DFT results

According to r2SCAN (CP2K, relaxed, arrangements: 3, test path: True), the As jump along Se–Si¹⁺–O in Si(110)/SiO$_{2}$ interface model A strained by -1.2% (Se in place of Si⁰, entry 27, Si–Si distance 2.33 Å, Si–O–Si bond angle 143°) has an energy barrier for the hop of 1.98 eV.
According to hybrid DFT (HSE06), the Si diffusion step along Si(0)-Si(II)-O at the Si(001)-SiO$_{2}$ boundary strained by +1.4% (structure B, entry 46, 2.34 Å Si-Si bond, 150° Si-O-Si angle) has a defect formation energy relative to the atom in c-Si of 4.55 eV, an energy after the jump minus energy before of -0.860 eV and an energy barrier for the hop of 0.36 eV.
According to HSE06 + spin-orbit coupling, the phosphorus dopant replacing silicon at site 1 of atomic plane 2 (coordinated by 4 Si) at the interface between silicon and amorphous Ti$_{0.50}$Si$_{0.50}$, sample 1 has a segregation energy with respect to a bulk site of -0.71 eV and a change in electron barrier height (ΔΦ$_{B}$,n) of -0.186 eV.
At the CCSD(T) at the basis limit level, the insertion of Al(CH$_{3}$) into the H$_{3}$Si–SiH$_{3}$ bond shows a barrier to insertion of 86.47 kJ mol⁻¹, a Δ$_{r}$E of -110.28 kJ mol⁻¹ and a singlet-triplet energy difference of the attacking reactant of 205.22 kJ mol⁻¹.